Computed values

H interstitial in amorphous Sn-Zn-O (Sn:Zn = 1:1) / HSE06 (relaxed in HSE06) (remark: a learned potential made the glass; not checked against measurements; some of its traps are shallow in r2SCAN, and may ionise in a larger cell) / σ[E(OH + 2 adjacent trapped e⁻) − E(hydride)] across sites for q = -1 0.31 eV
H interstitial in amorphous In-Mg-O (In:Mg = 5:1) / r²SCAN (remark: a learned potential made the glass; not checked against measurements; some of its traps are shallow in r2SCAN, and may ionise in a larger cell) / σ[E(OH + 2 adjacent trapped e⁻) − E(hydride)] across sites for q = -1 0.48 eV